Calculated properties

Within vdW-DF-cx, Y2Sc2BiS3 (space group Cmmm) is found to have a density of states within about 0.2 eV of the Fermi level of 0.434 states/eV per atom.